First-principles data

When the reaction N2H4* → NH2NH* + H* on Ru(10-15) precovered with 8.9 O per nm² (1.35 nm² cell) is calculated with harmonic transition-state theory on r2SCAN+rVV10//rev-vdW-DF2 (remark: the same calculation in rev-vdW-DF2 missed its lab check on clean surfaces' barriers; the layer rearranges into a higher form than its reference, and a lower one may exist; the search may have missed a lower arrangement of the layer), the 200 °C forward rate constant, log10(k/s⁻¹) is 0.0, the 300 °C forward rate constant, log10(k/s⁻¹) is 2.3, the 400 °C forward rate constant, log10(k/s⁻¹) is 4.0 and the log10 of the reverse rate coefficient in s⁻¹ per surface site at 300 °C, for unit coverages of the reacting species is 7.6.
We ran harmonic transition-state theory on rev-vdW-DF2 on the adsorbate reaction SiF* + H* ⟶ HF* + Si* on the (100) surface of rhodium (remark: this method missed its lab check on barriers) and found that its log10 of the forward rate constant in site⁻¹ s⁻¹ at 200 °C and unit coverages is -9.4, its log10 of the forward rate constant in site⁻¹ s⁻¹ at 300 °C and unit coverages is -5.5, its log10 of the forward rate constant in site⁻¹ s⁻¹ at 400 °C and unit coverages is -2.7 and its log10 of the reverse rate coefficient in s⁻¹ per surface site at 300 °C, for unit coverages of the reacting species is 9.7.
When CH3CH2I* dissociation to C2H5* + I* on PF3/Ir(111) with 2.9 PF3 species/nm² (slab cell with a surface area of 1.03 nm²) is calculated with harmonic transition-state theory on rev-vdW-DF2 (remark: this method missed its lab check on clean surfaces' barriers), the 200 °C forward rate constant, log10(k/s⁻¹) is 6.1, the 300 °C forward rate constant, log10(k/s⁻¹) is 7.3, the 400 °C forward rate constant, log10(k/s⁻¹) is 8.1 and the log10 of the reverse rate coefficient in s⁻¹ per surface site at 300 °C, for unit coverages of the reacting species is -2.8.
We ran harmonic transition-state theory on optB88-vdW//rev-vdW-DF2 on the reaction MoCp(CO)2(NO)* + O* → Mo(CO)2(NO)* + cyclo[CH(O)CHCHCHCH]* on Mo(110) precovered with 4.6 O per nm² (slab cell with a surface area of 1.75 nm²) (remark: the same calculation in rev-vdW-DF2 missed its lab check on clean surfaces' barriers; only an estimate, as no saddle converged; may be too fast, as any rise to the separated fragments isn't counted; further bonds break past the saddle) and found that its log10 of the forward rate constant in site⁻¹ s⁻¹ at 200 °C and unit coverages is -33.1, its log10 of the forward rate constant in site⁻¹ s⁻¹ at 300 °C and unit coverages is -24.8 and its log10 of the forward rate constant in site⁻¹ s⁻¹ at 400 °C and unit coverages is -19.0.
We ran harmonic transition-state theory on RPBE//rev-vdW-DF2 on the reaction Ru(chd)(CO)3* → Ru(CO)3* + chd* on Al-terminated RuAl(100) precovered with 1.9 CH3CH(CH2)CH3 per nm² (1.61 nm² cell, chd: 1,3-cyclohexadiene) (remark: a lower path may have been missed; DFT didn't follow the whole path; may be too fast, as any rise to the separated fragments isn't counted; the reactant is unbound in this method, so this means little) and found that its 200 °C forward rate constant, log10(k/s⁻¹) is 6.4, its 300 °C forward rate constant, log10(k/s⁻¹) is 7.6 and its 400 °C forward rate constant, log10(k/s⁻¹) is 8.5.